- hydroxylated (101) face of α-cristobalite SiO₂ with 4.9 OH nm⁻² present as single silanols, band of the skeletal bend at C bonded to three C and Hf (mixed with the skeletal bend at Hf bonded to six C and two O; skeletal bend at CH bonded to two C and Hf; the lower in wavenumber of 2 such; one mode per cell) at the reacting site after the step O-H* + Hf(MeCp)2Me(OMe) → O-Hf(MeCp)Me(OMe)* + MeCpH, cell area 1.6 nm²: GGA-PBEsol (remark: not checked against measurements; the product may have lower forms; rough, from few k-points) in-plane IR intensity per cell (x + y) 1.8 km/mol